First-principles data

B2GP-PLYP-D3(BJ)//ωB97X-D3(BJ) run on gas-phase dissociation InH2(tBu) → InH(tBu) + H (remark: not checked against measurements) finished: BDE at 0 K = 2.84 eV